With HSE, we obtain for a Cu-for-Hf substitution in monoclinic HZO (Pc) (polar orthorhombic phase, Hf and Zr in alternate (001) planes, charge +2, spin 3/2, about C1 symmetry, nucleus: O with 2 Hf at 2.09 to 2.14 Å, 1 O at 2.19 Å and 1 Zr at 2.19 Å, 5.66 Å from the atom with the most spin) (remark: a lower, rearranged state exists) a ¹⁷O Fermi contact term of -19.7 MHz, an anisotropic ¹⁷O hyperfine coupling constant b (A∥ = a + 2b) of -19.4 MHz, a ¹⁷O C<sub>Q</sub> of -4.90 MHz, an EFG asymmetry parameter η of 0.15, a local spin population from Voronoi analysis of 0.351 electrons and a s-orbital spin population in the atom's PAW sphere of 0.010 electrons. Calculations on a P-for-O substitution in monoclinic IGZO (P2/m) (Ga and Zn ordered in rows, charge +2, spin 1/2, on the O site with 2 Ga and 2 Zn at a mean 2.03 Å, about C1 symmetry, nucleus: O with 2 Ga at 1.94 to 1.96 Å and 2 Zn at 1.99 to 2.07 Å, 3.26 Å from the atom with the most spin) with PBEsol on HSE06 geometries (remark: this charge is never the stable one) yield a ¹⁷O Fermi contact term of -20.2 MHz, an anisotropic ¹⁷O hyperfine coupling constant b (A∥ = a + 2b) of -8.39 MHz, a ¹⁷O C<sub>Q</sub> of 3.03 MHz and a local spin population from Voronoi analysis of 0.054 electrons. Calculations on a Cu-for-Si substitution in α-quartz silicon dioxide (P3<sub>2</sub>21) (charge -1, spin 1, about C2 symmetry, nucleus: O with 1 Si at 1.59 Å and 1 Cu at 1.82 Å, 1.82 Å from the atom with the most spin, mean of 2 alike) with HSE yield a ¹⁷O Fermi contact term of -32.8 MHz, an anisotropic ¹⁷O hyperfine coupling constant b (A∥ = a + 2b) of -17.5 MHz, a ¹⁷O C<sub>Q</sub> of -5.90 MHz, an EFG asymmetry parameter η of 0.57, a local spin population from Voronoi analysis of 0.238 electrons and a s-orbital spin population in the atom's PAW sphere of 0.009 electrons. Calculations on As on O's site in wurtzite ZnO (P63mc) (charge 0, spin 1/2, about Cs symmetry, nucleus: O with 4 Zn at 1.97 to 1.99 Å, 3.33 Å from the atom with the most spin, mean of 2 alike) with HSE yield a ¹⁷O Fermi contact term of -14.2 MHz, an anisotropic ¹⁷O hyperfine coupling constant b (A∥ = a + 2b) of -5.36 MHz, a ¹⁷O C<sub>Q</sub> of -0.75 MHz, an EFG asymmetry parameter η of 0.85, a local spin population from Voronoi analysis of 0.032 electrons and a s-orbital spin population in the atom's PAW sphere of 0.002 electrons. With r2SCAN on HSE06 geometries, we obtain for interstitial Ru in monoclinic HfO2 (P21/c) (charge +2, spin 1, about Ci symmetry, nucleus: O with 1 Ru at 2.00 Å and 3 Hf at 2.12 to 2.22 Å, 2.0 Å from the atom with the most spin, mean of 2 alike) (remark: the ground state is unsure; in a test radical the isotropic part was over 25% off the all-electron value) a ¹⁷O Fermi contact term of -4.73 MHz and an anisotropic ¹⁷O hyperfine coupling constant b (A∥ = a + 2b) of -3.05 MHz. Calculations on an Al monovacancy in corundum (aluminum oxide) (charge +1, spin 1, about C1 symmetry, nucleus: O with 1 O at 1.48 Å and 2 Al at 1.99 to 2.10 Å, 2.7 Å from the atom with the most spin) with PBEsol on HSE06 geometries (remark: the state is in doubt) yield a ¹⁷O Fermi contact term of -5.58 MHz, an anisotropic ¹⁷O hyperfine coupling constant b (A∥ = a + 2b) of -8.12 MHz, a ¹⁷O C<sub>Q</sub> of -19.3 MHz and a local spin population from Voronoi analysis of 0.097 electrons. With HSE, we obtain for an Al-for-Si substitution in tetragonal hafnium orthosilicate (I4<sub>1</sub>/amd) (charge +1, spin 1, about C2 symmetry, nucleus: O with 1 Al at 1.79 Å and 2 Hf at 2.19 to 2.36 Å, with the most spin, mean of 2 alike) (remark: a lower, rearranged state exists) a ¹⁷O Fermi contact term of -23.7 MHz, an anisotropic ¹⁷O hyperfine coupling constant b (A∥ = a + 2b) of -61.8 MHz, a ¹⁷O C<sub>Q</sub> of -14.2 MHz, an EFG asymmetry parameter η of 0.19, a local spin population from Voronoi analysis of 0.839 electrons and a s-orbital spin population in the atom's PAW sphere of 0.012 electrons. With PBEsol on HSE06 geometries, we obtain for a Mg monovacancy paired with interstitial H in B1 magnesia (charge 0, spin 1/2, about C4v symmetry, nucleus: O with 6 Mg at 2.08 to 2.15 Å, 2.94 Å from the atom with the most spin, mean of 4 alike) (remark: HSE06, which gave the structure, may spread the hole too far) a ¹⁷O Fermi contact term of -1.21 MHz, an anisotropic ¹⁷O hyperfine coupling constant b (A∥ = a + 2b) of -6.00 MHz, a ¹⁷O C<sub>Q</sub> of -0.72 MHz and a local spin population from Voronoi analysis of 0.037 electrons. With DD-PBE0 on HSE06 geometries, we obtain for interstitial H paired with interstitial O in monoclinic zirconium dioxide (P2<sub>1</sub>/c) (charge 0, spin 1/2, about C1 symmetry, nucleus: O with 1 H at 0.97 Å and 3 Zr at 2.28 to 2.40 Å, part of the defect, 2.04 Å from the atom with the most spin) (remark: this charge is never the stable one) a ¹⁷O Fermi contact term of -74.7 MHz, an anisotropic ¹⁷O hyperfine coupling constant b (A∥ = a + 2b) of -43.6 MHz, a ¹⁷O C<sub>Q</sub> of 4.54 MHz and a local spin population from Voronoi analysis of 0.243 electrons. Calculations on an Al-for-Ti substitution in rutile titania (P4<sub>2</sub>/mnm) (charge 0, spin 1/2, about C1 symmetry, nucleus: O with 2 Ti at 1.92 to 1.94 Å and 1 Al at 1.94 Å, 2.7 Å from the atom with the most spin) with r2SCAN on HSE06 geometries (remark: in a test radical the isotropic part was over 25% off the all-electron value) yield a ¹⁷O Fermi contact term of -6.78 MHz and an anisotropic ¹⁷O hyperfine coupling constant b (A∥ = a + 2b) of -5.36 MHz.